formula, symmetry, case, method, remark, substitution energy E_sub [eV]
ferroelectric lithium tantalate, -, "Nb-on-Ta substitution, 1 of 8 replaced", DFT-LDA, doubtful: it includes the strain energy of another functional's geometry, 0.85
SiC, I-4m2, "N substituting for C, under +1% of biaxial strain in the (001) plane, 1 in 27", vdW-DF-cx, doubtful: it includes the strain energy of another functional's geometry, -1.10
ZnCdTe2, P-4m2, "B-on-Zn substitution, 1 of 8 replaced", DFT-LDA, -, 3.44
Ti4S2Se3Te3, P3m1, "As-on-Te substitution (site 3 of 3), 1 of 9 replaced", PET-OMat-S (machine-learned potential), doubtful: it includes the strain energy of another functional's geometry, 1.14
MgAl3B8, P6/mmm, "In substituting for Mg, 1 in 4", optB86b-vdW, doubtful: it includes the strain energy of another functional's geometry, 2.75
InGa3Sb4, R3m, "Sn-on-Ga substitution (site 2 of 3), 1 of 12 replaced", DFT (PBE), doubtful: it includes the strain energy of another functional's geometry, 0.47
Cd2Zn3Se3Te2, Cm, "P-on-Se substitution (next to 4 Zn), 1 of 9 replaced", MACE-MPA-0 (machine-learned potential), -, 1.18
LaTaN2O, Fmmm, "C substituting for N (6-fold site), 1 in 12", r2SCAN meta-GGA, doubtful: it includes the strain energy of another functional's geometry, 3.66
ZnSiO3 (zinc metasilicate), Imm2, "P-on-O substitution (site 3 of 4), 1 of 30 replaced", DFT-LDA, doubtful: it includes the strain energy of another functional's geometry, 6.44
anatase titanium dioxide, -, "Nb-on-Ti substitution, 1 of 10 replaced", DFT (PBEsol), -, 1.21
marcasite-type iron diselenide, Pnnm, "I-on-Se substitution, 1 of 16 replaced", DFT-LDA, doubtful: it includes the strain energy of another functional's geometry, 1.40
Al, Fm-3m, "Cd substituting for Al, 1 in 27", r2SCAN meta-GGA, doubtful, 0.67